DFT results

ωB97M-V//r2SCAN+rVV10 gives the ligand transfer F* + BCl3 → Cl* + BFCl2, which hands Cl to a top Al atom (originally bonded to 5 F; already with 1 Cl in place of as many F) on five-coordinate site of α-AlF3(01-12) (1.92 nm² cell) (remark: r2SCAN+rVV10 missed its lab check on barriers; a higher saddle may lie on the way; a more strongly bound state lies off this path; no saddle was found; other bonds change too; the ligand ends on another atom) a maximum energy climb along the path through desorption, from any state to a later one of 0.55 eV.
r2SCAN+rVV10 on rescaled rev-vdW-DF2 geometries gives O out-diffusion at the Si/Ti-terminated C54-TiSi2(131) surface (axes a < b < c, the most weakly bound atom of an adsorbed layer of 9.5 O atoms/nm² (7 per cell), with the others left on the surface, from its most stable site up to 2.15 Å deep to that on the surface) (remark: not checked against measurements) an overall barrier height excluding zero-point energy of 0.79 eV.
rev-vdW-DF2 gives P penetration into W(110) (1.8 P atoms/nm², from its most stable site on the surface to that 2.15 to 4.3 Å deep) (remark: not checked against measurements; the saddle leads to a state with a displaced host atom) an overall barrier height excluding zero-point energy of 8.49 eV and a ΔE_ZPE (transition state minus initial state) of 0.02 eV.
HSE06-D3(BJ)//r2SCAN+rVV10 predicts that the reaction O-H* + V(NMe2)4 → O-V(NMe2)3* + HNMe2 (first ligand exchange) on hydroxylated monoclinic HfO2(-111) with 2.3 terminal and 2.3 bridging OH/nm² (1.31 nm² cell) (remark: r2SCAN+rVV10 missed its lab check on barriers; a lower path may exist; the path ends above the lowest product, and the step's own rise may be far lower) has an overall barrier height, largest energy difference between any state and a later, higher one, counting desorption of 0.53 eV.
RPBE//r2SCAN+rVV10 predicts that the reaction N-H* + Ni(acac)2 → N-Ni(acac)* + Hacac (first ligand exchange) on β-Si3N4(0001) with 6.0 NH2 and 6.0 NH per nm² (1.50 nm² cell) (remark: r2SCAN+rVV10 missed its lab check on barriers; a spin crossing wasn't calculated; the path ends above the lowest product, and the step's own rise may be far lower) has an overall barrier height, largest energy difference between any state and a later, higher one, counting desorption of 2.41 eV.
rev-vdW-DF2//r2SCAN+rVV10 predicts that the etch step *Ru + *F → RuF(g) (the Ru is an adatom, and takes F from the terrace) on RuAl(110) with 1.0 F per nm² on its terrace (1.00 nm² cell) (remark: not checked against measurements; its electronic state is in doubt; r2SCAN+rVV10's magnetism here may be an artefact; the open-shell product is less sure) has a maximum energy climb along the path through desorption, from any state to a later one of 5.90 eV.
rev-vdW-DF2//r2SCAN+rVV10 gives the ligand transfer F* + B(NMe2)3 → NMe2* + BF(NMe2)2, which hands NMe2 to a top Li atom (originally bonded to 5 F) on (100) surface of LiF (1.18 nm² cell) (remark: r2SCAN+rVV10 missed its lab check on barriers; a lower path may exist; a surface atom is also pulled from its site; the product has a lower form; the saddle may be that of another motion) a maximum energy climb along the path through desorption, from any state to a later one of 3.48 eV.
rev-vdW-DF2 gives N diffusion into the Co/Si-terminated CoSi(100) surface (1.3 N atoms/nm², from its most stable site on the surface to that up to 2.15 Å deep) (remark: not checked against measurements) an overall barrier height excluding zero-point energy of 2.12 eV, a ΔE_ZPE (transition state minus initial state) of -0.01 eV and a prefactor of the rate constant at 300 °C of 4.9e+12 s⁻¹.
rev-vdW-DF2//r2SCAN+rVV10 gives the reaction O-GaCl2* + H2O → O-GaCl(OH)* + HCl (co-reactant's ligand exchange; following O-H* + GaCl3 → O-GaCl2* + HCl; the grafted Ga is bonded to one O and one OH of the surface) on hydroxylated wz-ZnO(0001) with 5.6 bridging OH per nm² (1.08 nm² cell) (remark: r2SCAN+rVV10 missed its lab check on barriers; the barrier may be largely the molecule's release from another site; the path ends above the lowest product, and the step's own rise may be far lower; the polar slab has an unscreened field; the products lie above the transition state; the reference surface relaxed to a lower form; the saddle covers only part of the step) an overall barrier height, largest energy difference between any state and a later, higher one, counting desorption of 2.95 eV.
RPBE on rescaled rev-vdW-DF2 geometries gives B ingress at the Si-terminated (011) face of PtSi (axes b < a < c, 1.3 B atoms/nm², from its most stable site on the surface to that up to 2.37 Å deep) (remark: not checked against measurements; metastable, as a structure with a displaced host atom lies lower; a lower route may have been missed; a lower minimum on the outer side makes the barrier from there higher; the saddle leads to a state with a displaced host atom) an overall barrier height excluding zero-point energy of 1.23 eV.
RPBE on rescaled rev-vdW-DF2 geometries gives diffusion of subsurface F toward the Mo(111) surface (the most weakly bound atom of an adsorbed layer of 9.7 F atoms/nm² (5 per cell), with the others left on the surface, from its most stable site 2.15 to 4.3 Å deep to that up to 2.15 Å deep) (remark: not checked against measurements; metastable, as a structure with another adatom moved lies lower) an overall barrier height excluding zero-point energy of 0.22 eV.
RPBE on rescaled rev-vdW-DF2 geometries predicts that diffusion of subsurface B toward the Si-terminated NbSi2(10-12) surface (1.0 B atoms/nm², from its most stable site 2.15 to 4.3 Å deep to that up to 2.15 Å deep) (remark: not checked against measurements; the saddle leads to a state with a displaced host atom) has an overall barrier height excluding zero-point energy of 1.27 eV.